Calculated properties

IrAg2KBr8 (P-1) by r2SCAN+rVV10 → d_min (interlayer, atom to atom) 3.41 Å
PdSiTe4 (C2/m) by r2SCAN+rVV10 → d_min (interlayer, atom to atom) 3.71 Å
Hf2US6 (C2/m) by r2SCAN+rVV10 → d_min (interlayer, atom to atom) 3.60 Å
PtMgSe2 (Immm) by r2SCAN+rVV10 → d_min (interlayer, atom to atom) 3.69 Å